DFT results

* Ti5S4Se6 [Cm], Cm-ordered, unlike-pair fraction 50%: vdW-DF-C09 density of states within about 0.4 eV of the Fermi level 0.322 states/eV per atom
* rhombohedral holmium oxyfluoride: hybrid DFT (HSE06) net magnetic moment 1.33 μB per atom